Computed values

[r2SCAN+rVV10] monoclinic SnThLi2Se4 (space group #10): Th 6d PDOS per atom integrated over occupied states = 2.3, Th 5f PDOS per atom integrated over occupied states = 0.6, centre of gravity of the occupied Th 5f states with respect to the top of the valence band = -2.16 eV, Sn 5s PDOS per atom integrated over occupied states = 1.9, centre of gravity of the occupied Sn 5s states with respect to the top of the valence band = -5.41 eV, Sn 5p PDOS per atom integrated over occupied states = 1.7
[DFT (r2SCAN)] Ca2SiS4 (space group Pnma): me* (DOS) = 2.1 m0, electron effective density of states (Nc) at 300 K = 7.8e+19 cm⁻³, gap to the next-higher conduction band = 0.00 eV, hole effective mass = 1.7 m0, hole density-of-states effective mass = 3.2 m0, effective density of states in the valence band at 300 K = 1.4e+20 cm⁻³
[DFT (r2SCAN)] Mo6PrSe8 Chevrel phase: electric field gradient Vzz at Mo = -3.39 ×10²¹ V/m², asymmetry parameter of the electric field gradient at Mo = 0.57, absolute value of the nuclear quadrupole coupling constant of molybdenum = 1.80 MHz, highest-frequency Mo NQR line = 0.512 MHz
[r2SCAN+rVV10] rhombohedral CuAsS (space group #166) (remark: metallic, and in good metals electrons carry most of the heat): Pugh's ratio B/G = 2.14, longitudinal speed of sound = 3.84 km/s, speed of sound (transverse waves) = 2.06 km/s, Debye-averaged speed of sound = 2.30 km/s, Debye temperature (ΘD) = 258 K, minimum lattice thermal conductivity = 0.63 W m-1 K-1
[DFT (r2SCAN)] orthorhombic Sr2Ge (space group Pnma): distance to the convex hull = 0.0 meV per atom, atomisation energy per atom = 3.14 eV per atom, ρ = 4.07 g cm⁻³
[r2SCAN+rVV10 shifted to the HSE06 gap] BaGeS3 (space group P21/c): index of refraction at 589 nm for light polarized 27° from the c-axis = 2.32, refractive index at 589 nm for light polarized at 43° to a = 2.42, RI at 589 nm (along b) = 2.46
[r2SCAN+rVV10] C11H22INO2 (space group P21): splitting of the top two valence bands = 0.00 eV
[DFT (r2SCAN)] tetragonal AlVRh2 (space group #139): ε2^inter(0.5 eV) = 33, ε2^inter(0.75 eV) = 36, ε2^inter(1 eV) = 30, ε2^inter(1.25 eV) = 22, ε2^inter(1.5 eV) = 20, ε2^inter(2 eV) = 30
[r2SCAN+rVV10] orthorhombic NpScAgSe4 (space group #74): mean Bader charge on silver atoms = 0.40 e, mean Bader charge on scandium atoms = 1.80 e, mean Bader charge on neptunium atoms = 1.91 e, mean Bader charge on selenium atoms = -1.03 e
[DFT (r2SCAN)] monoclinic NaBS4O14 (space group #14): electron effective mass me* at 7° from c = 0.72 m0, conduction-band effective mass along b = 0.86 m0, effective mass of conduction electrons along a direction inclined 7° to the reciprocal lattice vector a* = 0.89 m0
[hybrid DFT (HSE06)] Mg4CdS5 (space group I-4m2): calculated energy band gap = 3.7 eV
[DFT (r2SCAN)] orthorhombic BiZn2Sr6 (space group #71): plasma frequency = 1.80 eV, r.m.s. Fermi speed = 2.86 ×10⁵ m/s, product of resistivity and mean free path = 49.9 ×10⁻¹⁶ Ω m², plasma frequency along the direction where it is lowest = 1.51 eV, ħω_p (max) = 2.07 eV, ρλ along the most favorable axis = 40.1 ×10⁻¹⁶ Ω m²
[r2SCAN shifted to the HSE06 gap] monoclinic FeNaSe2 (space group #15): refractive index at 589 nm for light polarized at 48° to a = 2.92, RI at 589 nm (along b) = 2.94, index of refraction at 589 nm for light polarized 15° from the c-axis = 3.40
[r2SCAN+rVV10] orthorhombic TaCu2KSe4 (space group #40): C11 = 47.4 GPa, C12 = 14.9 GPa, C13 = 12.5 GPa, C22 = 40.0 GPa, C23 = 16.0 GPa, C33 = 77.2 GPa
[DFT (r2SCAN)] orthorhombic Ag4Pd3 (space group #71): ε2^inter(0.5 eV) = 13, ε2^inter(0.75 eV) = 19, ε2^inter(1 eV) = 22, ε2^inter(1.25 eV) = 21, ε2^inter(1.5 eV) = 17, ε2^inter(2 eV) = 13
[DFT (r2SCAN)] hexagonal Al3IrTi2 (space group #194): electric field gradient Vzz at Ti = 0.36 ×10²¹ V/m², asymmetry parameter of the electric field gradient at Ti = 0.00, absolute value of the nuclear quadrupole coupling constant of titanium = 2.12 MHz, highest-frequency Ti NQR line = 0.455 MHz, electric field gradient Vzz at Al = -1.37 ×10²¹ V/m², asymmetry parameter of the electric field gradient at Al = 0.74
[r2SCAN+U shifted to the HSE06 gap] Zn2Ni11O13 (space group Immm): refractive index in the long-wavelength limit = 2.17, clamped-ion dielectric permittivity ε(∞) = 4.73, refractive index at 589 nm = 2.24, birefringence in the long-wavelength limit = 0.009, birefringence Δn at 589 nm = 0.010, Abbe number (νd) = 25
[r2SCAN+rVV10] monoclinic In2HgI8 (space group #12): distance to the convex hull = 40 meV per atom, atomisation energy per atom = 2.10 eV per atom, ρ = 5.22 g cm⁻³, formation energy E_f calculated with spin–orbit coupling (SOC) = -0.489 eV per atom
[DFT (r2SCAN)] W4Mo4Cr (space group Fmmm): E_form = 0.1 eV per atom
[DFT (r2SCAN)] monoclinic PdAcRbO3 (space group #12): C44 = 25.0 GPa, C55 = 25.4 GPa, C66 = 45.5 GPa, C15 = 8.1 GPa, C25 = -0.3 GPa, C35 = -2.5 GPa
[DFT (r2SCAN)] AgSeS (space group P2/m): mean Bader charge on silver atoms = 0.47 e, mean Bader charge on selenium atoms = -0.18 e, mean Bader charge on sulfur atoms = -0.29 e
[DFT (r2SCAN)] TaNi2Cu (space group I4/mmm): absorption cross section per unit volume of a small sphere in water from 400 to 700 nm = 9.1 μm²/μm³, absorption cross section per unit volume of a small sphere in water from 700 to 1350 nm = 3.9 μm²/μm³
[r2SCAN+rVV10] hexagonal RhY6Te2 (space group #189): μ_0M_s = 0.043 T, spin polarisation at the Fermi level = -11 %
[r2SCAN+rVV10] monoclinic SnThK2Te4 (space group #10): hole effective mass at 7 degrees from the crystallographic a direction = 0.35 m0, hole mass along the b-axis = 1.6 m0, hole effective mass at 7 degrees from the direction perpendicular to the ab plane = 3.7 m0